DFT results

harmonic transition-state theory on r²SCAN+rVV10//rev-vdW-DF2 predicts that the reaction CH3CC* → CH3C* + C* on Ru(0001) (remark: the same calculation in rev-vdW-DF2 missed its lab check on barriers) has a log10(k1/s⁻¹), forward step, T = 200 °C of 2.9, a log10(k1/s⁻¹), forward step, T = 300 °C of 4.6, a log10(k1/s⁻¹), forward step, T = 400 °C of 5.9 and a log10(k_rev/s⁻¹) at 300 °C, per site at unit coverages of 0.4.
harmonic transition-state theory on rev-vdW-DF2 predicts that C2H4* → 2 CH2* on Mo(321) (remark: this method missed its lab check on barriers) has a log10(k1/s⁻¹), forward step, T = 200 °C of 5.7, a log10(k1/s⁻¹), forward step, T = 300 °C of 7.1, a log10(k1/s⁻¹), forward step, T = 400 °C of 8.2, a log10(k_rev/s⁻¹) at 300 °C, per site at unit coverages of 5.8 and a log10 of the reactive uptake coefficient per gas-surface collision at T = 300 °C of 0.0.
harmonic transition-state theory on optB88-vdW//rev-vdW-DF2 gives scission of SiHF2* into SiHF* and F* on the (011) face of PtSi terminated by Si (axes b < a < c) (remark: the same calculation in rev-vdW-DF2 missed its lab check on barriers) a log10(k1/s⁻¹), forward step, T = 200 °C of 5.8, a log10(k1/s⁻¹), forward step, T = 300 °C of 6.9, a log10(k1/s⁻¹), forward step, T = 400 °C of 7.7 and a log10(k_rev/s⁻¹) at 300 °C, per site at unit coverages of 6.0.
harmonic transition-state theory on rev-vdW-DF2 gives the Rh(C2H4)Cl2* fragmentation step giving RhCl2* + C2H4* on an Rh(111) slab (remark: this method missed its lab check on barriers) a log10(k1/s⁻¹), forward step, T = 200 °C of 8.7, a log10(k1/s⁻¹), forward step, T = 300 °C of 9.4, a log10(k1/s⁻¹), forward step, T = 400 °C of 9.8 and a log10(k_rev/s⁻¹) at 300 °C, per site at unit coverages of 8.9.
harmonic transition-state theory on r²SCAN+rVV10//rev-vdW-DF2 predicts that the reaction SiCl2I* → SiClI* + Cl* on Ni-terminated δ-Ni2Si(100) (axes b < a < c) (remark: the same calculation in rev-vdW-DF2 missed its lab check on barriers; a bond is so stretched that an adsorbate may be little more than its pieces) has a log10(k1/s⁻¹), forward step, T = 200 °C of 9.4, a log10(k1/s⁻¹), forward step, T = 300 °C of 10.0 and a log10(k1/s⁻¹), forward step, T = 400 °C of 10.4.
harmonic transition-state theory on rev-vdW-DF2 gives the elementary step Ta(HBr)NBr4(ad) → TaNBr4(ad) + HBr(ad) on ε-TaN(10-11) terminated by N atoms (remark: this method missed its lab check on barriers; the barrier may be too low, as DFT didn't follow the whole path) a log10(k1/s⁻¹), forward step, T = 200 °C of 12.4, a log10(k1/s⁻¹), forward step, T = 300 °C of 12.5, a log10(k1/s⁻¹), forward step, T = 400 °C of 12.6 and a log10(k_rev/s⁻¹) at 300 °C, per site at unit coverages of -5.6.
harmonic transition-state theory on r²SCAN+rVV10//rev-vdW-DF2 gives the dissociation of adsorbed CH3C(CH3)(O)NC(CH3)N into adsorbed CH3C(CH3)NC(CH3)N and O on Cu(111) (remark: the same calculation in rev-vdW-DF2 missed its lab check on barriers) a log10(k1/s⁻¹), forward step, T = 200 °C of 4.8, a log10(k1/s⁻¹), forward step, T = 300 °C of 6.2, a log10(k1/s⁻¹), forward step, T = 400 °C of 7.2 and a log10(k_rev/s⁻¹) at 300 °C, per site at unit coverages of 6.9.
harmonic transition-state theory on r²SCAN+rVV10//rev-vdW-DF2 predicts that the reaction CHNCHC* → CCHNC* + H* on Co/Si-terminated CoSi(100) (remark: the same calculation in rev-vdW-DF2 missed its lab check on barriers; the slab's lower magnetic state isn't used) has a log10(k1/s⁻¹), forward step, T = 200 °C of 3.1, a log10(k1/s⁻¹), forward step, T = 300 °C of 5.0, a log10(k1/s⁻¹), forward step, T = 400 °C of 6.4 and a log10(k_rev/s⁻¹) at 300 °C, per site at unit coverages of 8.8.
harmonic transition-state theory on rev-vdW-DF2 predicts that the surface dissociation step Al(C2H5)2Cl* + * → Al(C2H5)2* + Cl* on Al/Ni-terminated NiAl(110) (remark: this method missed its lab check on barriers; no saddle was found on the path) has a log10(k1/s⁻¹), forward step, T = 200 °C of 11.7, a log10(k1/s⁻¹), forward step, T = 300 °C of 12.1, a log10(k1/s⁻¹), forward step, T = 400 °C of 12.4, a log10(k_rev/s⁻¹) at 300 °C, per site at unit coverages of 13.0 and a log10 of the reactive uptake coefficient per gas-surface collision at T = 300 °C of 0.0.
harmonic transition-state theory on RPBE//rev-vdW-DF2 predicts that the carbon-depositing step CH2C* → CH2* + C* on mixed hafnium/nitrogen-terminated HfN(100) (remark: the program warned about an electronic state; the barrier may be too low, as DFT didn't follow the whole path) has a log10(k1/s⁻¹), forward step, T = 200 °C of -4.4, a log10(k1/s⁻¹), forward step, T = 300 °C of -1.4, a log10(k1/s⁻¹), forward step, T = 400 °C of 0.8 and a log10(k_rev/s⁻¹) at 300 °C, per site at unit coverages of 4.6.
harmonic transition-state theory on RPBE//rev-vdW-DF2 predicts that the reaction H2* → 2 H* on Ir(111) precovered with 1.2 (EtCp) per nm² (1.61 nm² cell) (remark: the saddle is mainly another motion than the bond's breaking) has a log10(k1/s⁻¹), forward step, T = 200 °C of 9.5, a log10(k1/s⁻¹), forward step, T = 300 °C of 9.9, a log10(k1/s⁻¹), forward step, T = 400 °C of 10.3, a log10(k_rev/s⁻¹) at 300 °C, per site at unit coverages of 7.9 and a log10 of the reactive sticking probability at 300 °C, assuming no blocking by the layer of -3.0.
harmonic transition-state theory on r²SCAN+rVV10//rev-vdW-DF2 gives CH2CO* → CH2* + CO* on Si-terminated RhSi(011) (MnP-type, b < a < c) (remark: the same calculation in rev-vdW-DF2 missed its lab check on barriers) a log10(k1/s⁻¹), forward step, T = 200 °C of 2.3, a log10(k1/s⁻¹), forward step, T = 300 °C of 4.4, a log10(k1/s⁻¹), forward step, T = 400 °C of 5.8, a log10(k_rev/s⁻¹) at 300 °C, per site at unit coverages of 6.0 and a log10 of the reactive uptake coefficient per gas-surface collision at T = 300 °C of 0.0.
harmonic transition-state theory on RPBE//rev-vdW-DF2 predicts that the reaction Mo((CH3)3CN)2(N(CH3)2)* → Mo((CH3)3CN)2* + N(CH3)2* on Mo/N-terminated β-Mo2N(001) (remark: the program warned about an electronic state) has a log10(k1/s⁻¹), forward step, T = 200 °C of 7.9, a log10(k1/s⁻¹), forward step, T = 300 °C of 8.9, a log10(k1/s⁻¹), forward step, T = 400 °C of 9.6 and a log10(k_rev/s⁻¹) at 300 °C, per site at unit coverages of 5.1.
harmonic transition-state theory on r²SCAN+rVV10//rev-vdW-DF2 gives CH3NH* → CH3N* + H* on the Si-terminated NbSi2(10-12) surface (remark: the same calculation in rev-vdW-DF2 missed its lab check on barriers) a log10(k1/s⁻¹), forward step, T = 200 °C of 1.0, a log10(k1/s⁻¹), forward step, T = 300 °C of 3.2, a log10(k1/s⁻¹), forward step, T = 400 °C of 4.8 and a log10(k_rev/s⁻¹) at 300 °C, per site at unit coverages of 0.6.
harmonic transition-state theory on rev-vdW-DF2 gives the dissociation of adsorbed N2 to 2 adsorbed N atoms on the Si termination of tetragonal MoSi2(112) (remark: this method missed its lab check on barriers; the surface itself rearranges) a log10(k1/s⁻¹), forward step, T = 200 °C of -1.3, a log10(k1/s⁻¹), forward step, T = 300 °C of 0.5, a log10(k1/s⁻¹), forward step, T = 400 °C of 1.8, a log10(k_rev/s⁻¹) at 300 °C, per site at unit coverages of -11.2 and a log10 of the reactive uptake coefficient per gas-surface collision at T = 300 °C of -11.7.
harmonic transition-state theory on rev-vdW-DF2 gives H transfer from adsorbed CpH to the Si-terminated CoSi2(111) surface to leave adsorbed Cp (remark: this method missed its lab check on barriers) a log10(k1/s⁻¹), forward step, T = 200 °C of 5.6, a log10(k1/s⁻¹), forward step, T = 300 °C of 7.3, a log10(k1/s⁻¹), forward step, T = 400 °C of 8.5, a log10(k_rev/s⁻¹) at 300 °C, per site at unit coverages of 6.3 and a log10 of the reactive uptake coefficient per gas-surface collision at T = 300 °C of -2.4.
harmonic transition-state theory on r²SCAN+rVV10//rev-vdW-DF2 predicts that the reaction CH2NH2* → CH2NH* + H* on Sc/Si-terminated ScSi(010) (axes c < a < b) (remark: the same calculation in rev-vdW-DF2 missed its lab check on barriers) has a log10(k1/s⁻¹), forward step, T = 200 °C of 2.8, a log10(k1/s⁻¹), forward step, T = 300 °C of 4.6, a log10(k1/s⁻¹), forward step, T = 400 °C of 5.8 and a log10(k_rev/s⁻¹) at 300 °C, per site at unit coverages of 2.8.
harmonic transition-state theory on rev-vdW-DF2 predicts that the dissociation of adsorbed CH4 into adsorbed CH3 and H on Co(0001) (remark: this method missed its lab check on barriers) has a log10(k1/s⁻¹), forward step, T = 200 °C of 3.0, a log10(k1/s⁻¹), forward step, T = 300 °C of 4.4, a log10(k1/s⁻¹), forward step, T = 400 °C of 5.4, a log10(k_rev/s⁻¹) at 300 °C, per site at unit coverages of 4.6 and a log10 of the reactive uptake coefficient per gas-surface collision at T = 300 °C of -7.1.
harmonic transition-state theory on optB88-vdW//rev-vdW-DF2 gives Ni(CH3N(CH3)CHCH(CH3)O)* → Ni* + CH3N(CH3)CHCH(CH3)O* on the Si-terminated NiSi2(111) surface (remark: the same calculation in rev-vdW-DF2 missed its lab check on barriers) a log10(k1/s⁻¹), forward step, T = 200 °C of 8.1, a log10(k1/s⁻¹), forward step, T = 300 °C of 9.2, a log10(k1/s⁻¹), forward step, T = 400 °C of 10.0 and a log10(k_rev/s⁻¹) at 300 °C, per site at unit coverages of 10.4.
harmonic transition-state theory on r²SCAN+rVV10//rev-vdW-DF2 predicts that the elementary step cyclo[CH2CH2CHCHCH]* → c-C5H6* + H* on the silicon-terminated TaSi2(10-12) surface (remark: the same calculation in rev-vdW-DF2 missed its lab check on barriers) has a log10(k1/s⁻¹), forward step, T = 200 °C of 2.6, a log10(k1/s⁻¹), forward step, T = 300 °C of 4.6, a log10(k1/s⁻¹), forward step, T = 400 °C of 6.0 and a log10(k_rev/s⁻¹) at 300 °C, per site at unit coverages of 5.6.
harmonic transition-state theory on r²SCAN+rVV10//rev-vdW-DF2 gives the reaction Pt(MeCp)* → Pt* + (MeCp)* on Pt(111) (remark: the same calculation in rev-vdW-DF2 missed its lab check on barriers) a log10(k1/s⁻¹), forward step, T = 200 °C of 7.2, a log10(k1/s⁻¹), forward step, T = 300 °C of 7.9, a log10(k1/s⁻¹), forward step, T = 400 °C of 8.3 and a log10(k_rev/s⁻¹) at 300 °C, per site at unit coverages of 8.6.
harmonic transition-state theory on r²SCAN+rVV10//rev-vdW-DF2 predicts that the reaction cyclo[CH(SiH3)CHCHCHCH]* → (Cp)* + SiH3* on Ru/Si-terminated CsCl-type RuSi(110) (remark: the same calculation in rev-vdW-DF2 missed its lab check on barriers; it probably has a faster way to split) has a log10(k1/s⁻¹), forward step, T = 200 °C of 3.5, a log10(k1/s⁻¹), forward step, T = 300 °C of 5.4, a log10(k1/s⁻¹), forward step, T = 400 °C of 6.8, a log10(k_rev/s⁻¹) at 300 °C, per site at unit coverages of 7.4 and a log10 of the reactive uptake coefficient per gas-surface collision at T = 300 °C of 0.0.
harmonic transition-state theory on optB88-vdW//rev-vdW-DF2 predicts that the surface dissociation step AlH2I* + * → AlH2* + I* on Al/Co-terminated CoAl(110) (remark: the same calculation in rev-vdW-DF2 missed its lab check on barriers; the saddle is mainly another motion than the bond's breaking) has a log10(k1/s⁻¹), forward step, T = 200 °C of 3.5, a log10(k1/s⁻¹), forward step, T = 300 °C of 5.0, a log10(k1/s⁻¹), forward step, T = 400 °C of 6.0, a log10(k_rev/s⁻¹) at 300 °C, per site at unit coverages of 4.1 and a log10 of the reactive uptake coefficient per gas-surface collision at T = 300 °C of 0.0.
harmonic transition-state theory on RPBE//rev-vdW-DF2 gives the CH3CH(CH3)NC* + O* → CH3CH(CH2)NC* + OH* step on the (111) surface of Ni a log10 of the forward rate constant in site⁻¹ s⁻¹ at 200 °C and unit coverages of -7.1, a log10 of the forward rate constant in site⁻¹ s⁻¹ at 300 °C and unit coverages of -3.7, a log10 of the forward rate constant in site⁻¹ s⁻¹ at 400 °C and unit coverages of -1.4 and a log10(k_rev/s⁻¹) at 300 °C, per site at unit coverages of 5.3.